Calculations on Ti1 Zn2 (P6̄2m, no. 189) (lattice parameters set to ScZn₂ values) with DFT-LDA yield a calculated band gap of 0.00 eV. Calculations on ordered Mg₀.₅Zn₀.₅S (P4̄m2, no. 115) with WC yield a calculated band gap of 2.69 eV. With PBEsol+DMFT, we obtain for Cs1 Se3 V1 (C222₁, no. 20) a calculated band gap of 0.00 eV. With DFT-LDA, we obtain for Se3 Sn1 Sr2 (P3̄m1, no. 164) a calculated band gap of 1.20 eV.